| Formula | System | Functional | Remark | Energy of the solute at its most stable segregation site minus that on a substitutional site in bulk RhAl [eV] |
|---|---|---|---|---|
| Σ3 (111)[1-10] symmetric tilt CSL boundary in CsCl-type RhAl with Al substituted by Ge | one segregated atom for every 0.61 nm² of boundary | r²SCAN | not checked against measurements | -0.85 |